orthorhombic MgCuAl3 intermetallic (space group Pnma)
functional: r2SCAN+rVV10
net magnetic moment μ: 0.0 μ_B/atom

rhombohedral ThZr2Co9 intermetallic (space group R-3m)
functional: r2SCAN
net magnetic moment μ: 0.9 μ_B/atom

Ti4MnSb2 (space group I4/mcm)
functional: r2SCAN
net magnetic moment μ: 0.1 μ_B/atom

cubic silver rhodium sulfide (AgRh2S4) (space group Fd-3m)
functional: r2SCAN
net magnetic moment μ: 0.0 μ_B/atom

trigonal ZrMo2O8 (zirconium molybdate) (space group P-3m1)
functional: optB86b-vdW
net magnetic moment μ: 0.0 μ_B/atom

Sr7Hg8CdS16 (space group P-1)
functional: HSEsol
net magnetic moment μ: 0.0 μ_B/atom

BiO(NO3) (space group Aem2)
functional: r2SCAN+rVV10
net magnetic moment μ: 0.0 μ_B/atom

Ag2CdSnS4 (space group I-42m)
functional: r2SCAN
net magnetic moment μ: 0.0 μ_B/atom

Sc2InC (space group P63/mmc)
functional: r2SCAN
net magnetic moment μ: 0.0 μ_B/atom

monoclinic calcium nickel silicide (CaNi2Si3) (space group C2/m)
functional: r2SCAN
net magnetic moment μ: 0.0 μ_B/atom

monoclinic Cu16Fe8SnSi7Se32 (space group C2)
functional: r2SCAN
net magnetic moment μ: 0.0 μ_B/atom

Nd2Fe15Co2 (space group R-3m)
functional: r2SCAN
remark: 4f moments left out
net magnetic moment μ: 2.2 μ_B/atom

cubic MgSnF6 (magnesium hexafluorostannate) (space group Fm-3m)
functional: r2SCAN0
net magnetic moment μ: 0.0 μ_B/atom

rhombohedral sodium yttrium telluride (NaYTe2) (space group R-3m)
functional: r2SCAN+rVV10
net magnetic moment μ: 0.0 μ_B/atom

hexagonal Ti6ZnGa intermetallic (space group P-6m2)
functional: r2SCAN
remark: the magnetic order is undecided
net magnetic moment μ: 0.1 μ_B/atom

FeB-type hafnium monosilicide
functional: r2SCAN+rVV10
net magnetic moment μ: 0.0 μ_B/atom